triclinic Li10Sr5Ge4SiO20 (P1, #1), Li_i defect / r2SCAN meta-GGA / V(host + one Li atom) − V(host) 11.9 Å^3
monoclinic CaV2O6 (C2/m, #12), Li_i defect / r2SCAN meta-GGA / V(host + one Li atom) − V(host) -22.2 Å^3 / ΔM_tot of the cell on adding one Li atom 1 μB